Compound	Symmetry	System	Method	Result
Sc3PtMn2	P4/mmm	-	DFT-r2SCAN	density 6.520 g/cm³; mean distance to the nearest neighbour 2.876 Å; lattice constant a 3.366 Å; lattice constant c 9.885 Å; mean distance from the Mn site to its 8 nearest neighbours 2.919 Å
Ge₂Te₅	C2/m	strained +3.6% in shear between [100] and [010]	DFT-PBEsol	energy relative to the unstrained cell 2.383 meV/atom; shear stress 0.714 GPa
In9SnBi2	P4/mmm	-	DFT-r2SCAN	density of states within about 0.4 eV of the Fermi level 0.483 states/eV per atom
Pt₄Na₂SeS₅	Cm	-	evGW0@r2SCAN	calculated band gap 1.84 eV
cubic perovskite thallium cadmium trifluoride	-	-	MS1	onset of strong absorption (10 per μm) 4.734 eV; reflectance at 589 nm 8.181 %; refractive index at 589 nm 1.801; extinction coefficient at 589 nm 0.000; refractive index at 193 nm 1.853; extinction coefficient at 193 nm 1.040
Fe-Co-Zn compound FeCo₃Zn₄	P4/mmm	ε_biax = +3% in the (001) plane	SevenNet-0 (machine-learned potential)	energy relative to the unstrained cell 8.116 meV/atom; mean in-plane stress, positive in tension 2.718 GPa
Ag4Al3	I4mm	-	DFT-r2SCAN	formation energy 0.01 eV per atom
HfV₂WO₁₀ (hafnium vanadium tungsten oxide)	P4	P = 2.5 GPa	DFT-r2SCAN	median energy of the optical transitions 5.691 eV